amorphous InGaZnO4 quenched at 270 K/ps, H atom (neighbours Zn at 1.63 Å (which has 3 O), Zn at 1.70 Å (4 O); nearest O at 2.74 and 2.79 Å) at an O vacancy holding two H (charge +2; as one H on metal and a hydroxyl; the missing O was bonded to 2 In and 2 Zn; nearest metals Zn at 1.7 Å, Zn at 1.9 Å, In at 2.9 Å, In at 3.4 Å and Ga at 3.5 Å); r²SCAN (remark: such values missed their lab check, which had only other elements; a learned potential made the glass; includes a lasting rearrangement of the glass); quadrupole coupling C_Q of ²H 0.063 MHz; field-gradient asymmetry η 0.46